Computed values

r²SCAN run on Ag2In3 in P-3m1, no. 164 finished: formation enthalpy = 0.0 eV atom⁻¹
RPBE run on Cu4Zn2HfTiSe8 in C2, no. 5 (remark: doubtful: it includes the strain energy of another functional's geometry) finished: formation enthalpy = -0.5 eV atom⁻¹